DFT results

rhombohedral perovskite lanthanum orthochromite / hybrid DFT (HSE06) / theoretical band gap 4.47 eV; vs experimental value: LaCrO3 (orthorhombic, Pnma): optical gap = 3.4 eV (optical measurement)
C₁₂H₆N₂O₂S in P2₁/c, #14, pressurized to 4 GPa / PBE0 / theoretical lowest direct bandgap 3.723 eV